First-principles data

HSE06 run on V_O–2F complex near the interface of m-HfO2(001) on a-SiO2, 0.6 Å into the amorphous SiO2 from interface 1 (remark: one site in one model; not checked against measurements) finished: binding energy (positive if bound) relative to 2 separate atoms of interstitial F 4.7 Å into the amorphous SiO2 (Fermi level at the VBM of monoclinic HfO2) = 6.05 eV, binding energy (positive if bound) relative to 2 separate atoms of interstitial F 4.7 Å into the amorphous SiO2 (Fermi level at mid-gap of monoclinic HfO2) = 4.00 eV, binding energy (positive if bound) relative to 2 separate atoms of interstitial F 4.7 Å into the amorphous SiO2 (Fermi level at the CBM of monoclinic HfO2) = 1.51 eV